Crystal & Space group & Method & Lowest plasmon [eV] & Width of hyperbolic range [eV] \\
\hline
RhBaAsF & P4/nmm & DFT (r2SCAN) & 21.84 & 0.40 \\
Pd$_7$B$_3$ & P6$_3$mc & DFT (r2SCAN) & 20.01 & 0.00 \\